monoclinic SrH4O2Cl2 in C2/m, no. 12; PBEsol; static dielectric constant: 5
orthorhombic MgGaAsO in Pca21, no. 29; PBEsol (remark: doubtful); static dielectric constant: 14